First-principles data

diamond cubic Si (space group Fd-3m), interstitial Nb, charge 0, spin 1/2, about C3v symmetry, nucleus: Si with 4 Si at 2.35 to 2.48 Å and 1 Nb at 2.74 Å, 2.74 Å from the atom with the most spin, mean of 3 alike
functional: r2SCAN on HSE06 geometries
remark: sensitive to the k-mesh; the isotropic part lacks core polarization
²⁹Si Fermi contact term: -13.0 MHz
²⁹Si anisotropic HFCC A_aniso (A∥ = A_iso + 2A_aniso): -9.56 MHz